HSE06+rVV10 on r²SCAN+rVV10 geometries predicts that one Ti adatom on free-standing monolayer 1H-MoS2 with one Mo replaced by Nb (remark: the same calculation in r2SCAN+rVV10 missed its lab check) has an Eb at the lowest-energy site, relative to the free atom (positive = bound) of 4.08 eV, an energy of the transition state for crossing the sheet, with the free atom as zero of -0.89 eV, a relative energy of the deepest site (zero: adatom on pristine sheet) of -1.86 eV and a relative energy of the pass-through transition state (zero: adatom on pristine sheet) of 1.33 eV.